alpha-quartz GeO2 (P3121, #152), S_O, net spin 0 μB at charge +2 and 1 μB at charge +1, in a metastable form at charge +1 by r2SCAN + one-dimensional multiphonon theory with HSE06 coupling (remark: it has rearranged away from the named sites; the same atoms are lower as another defect; the carrier changes its orbital on the way; from an extrapolated curve; other routes probably dominate; near or past the s-wave limit, so it only shows fast capture; such values missed their lab check badly, and real capture can be far faster) → direct nonradiative multiphonon electron capture cross section at T = 300 K, initial charge state +2 2.2e-13 cm²
(001)-oriented monoclinic ZrO2 after surface hydroxylation (7.5 × 10¹⁴ OH/cm² in bridging sites), adsorbed product of the step O-H* + ZrCp(NMe2)3 → O-Zr(C5H5)(NMe2)2* + HNMe2, coverage 0.93 per nm² by r2SCAN on r2SCAN+rVV10 geometries (remark: the product may have lower forms) → vacuum level (VL) shift due to the adsorbate, referenced to the adsorbate-free surface -0.46 eV
hexagonal La2O3 (P-3m1, #164), Co_La, charge +2, spin 3, about Cs symmetry, nucleus: O with 1 Co at 1.84 Å and 3 La at 2.40 Å, 1.84 Å from the atom with the most spin by HSE06 hybrid DFT (remark: a lower, rearranged state exists) → a_iso(¹⁷O) -11.3 MHz, ¹⁷O anisotropic hfi parameter (A∥ − a)/2 -4.47 MHz, nuclear quadrupole coupling constant of ¹⁷O -3.72 MHz, η 0.03, integrated spin magnetization in the atom's Voronoi volume 0.334 electrons, spin-up minus spin-down s occupation in the atom's PAW sphere 0.010 electrons
perovskite CaTiO3 with 2 In for Ti and 1 O vacancy in 8 formula units, lowest arrangement found, stress-free, space group P1 by r2SCAN+rVV10 (remark: not checked against measurements) → maximum displacement d_max of O from its ideal site 0.80 angstrom